Simulation summary

* TaIr3Al2 (space group #123), substitutional Ni on the Al site, 1 of 8 replaced: DFT-PBEsol DOS near EF (about ±0.4 eV) 0.457 states/eV per atom, electron spin polarization in an energy window around EF -5.99 %, largest local spin magnetic moment μ_spin 0.552 Bohr magnetons
* Zn2OSe (110) (space group #122), film thickness 3.6 Å: PBEsol+D3(BJ) electron affinity χ 3.5 eV
* Co2Al3 (space group I4/mmm), (101) surface, 8.6 Å film: DFT-PBEsol net magnetization 0.2 μ_B/atom
* TaNb2W8 (001) (space group #12), film thickness 6.9 Å: DFT-PBEsol DOS near EF (about ±0.2 eV) 0.922 states/eV per atom